Computed values

a substrate-free Hf<sub>0.5</sub>Zr<sub>0.5</sub>O<sub>2</sub> film 6 cation layers thick, cut parallel to the (-111) plane of the monoclinic P21/c crystal (Hf and Zr in alternate planes, bare, doped with 1 Be for Hf and 1 O vacancy per 44 Å² cell, dopants in the second cation layer) was studied in r2SCAN on r2SCAN+rVV10 geometries (remark: the same calculation in r2SCAN+rVV10 missed its lab check; includes a move of the O vacancy to the surface), where its E<sub>seg</sub> of Be from mid-film, negative = favorable equals -0.538 eV per Be.
Within one-shot HSE06 on r2SCAN+rVV10 orbitals and geometries, a free-standing (101) film of 6 cation layers cut from tetragonal (P42/nmc) ZrO2 (indexed on a 3.6 × 3.6 × 5.2 Å cell, bare, doped with 1 Be for Zr and 1 O vacancy per 45 Å² cell, dopants in the outermost cation layer) (remark: the same calculation in r2SCAN+rVV10 missed its lab check; the doped film is only metastable with the dopants in the middle) is found to have an E<sub>seg</sub> of Be from mid-film, negative = favorable of -1.569 eV per Be.